Calculated properties

an O dangling bond (backed by two Al) near the interface of amorphous Al2O3 on monolayer MoS2, 2.0 Å into the amorphous Al2O3 from interface 2; r²SCAN+rVV10 (remark: one site in one model; the same calculation in HSE06 missed its lab check); defect level (0/-1) above the valence band edge of monolayer MoS₂ 0.33 eV
O dangling bond with a single Hf back neighbor near the interface of an amorphous HfO₂ film on monolayer MoS₂, 2.0 Å into the amorphous HfO2 from interface 1; TASK (remark: one site in one model; a metastable level in HSE06; the same calculation in HSE06 missed its lab check); defect level (+1/0) above the valence band edge of monolayer MoS₂ 0.27 eV; defect level (0/-1) above the valence band edge of monolayer MoS₂ 0.49 eV
O vacancy near the interface of amorphous SiO₂ on monolayer MoS₂, 1.8 Å into the amorphous SiO2 from interface 1, at a site bonded to 2 Si; HSE06+D3(BJ) (remark: one site in one model; one charge is only metastable; not converged with the cell's size; this method missed its lab check); defect level (+1/0) above the valence band edge of monolayer MoS₂ -0.38 eV; transition level below conduction band of monolayer MoS2 (+1/0) 2.50 eV; +1/0 CTL referenced to the VBM of amorphous SiO₂ 2.32 eV; (+1/0) charge transition level below the CBM of amorphous SiO₂ 5.15 eV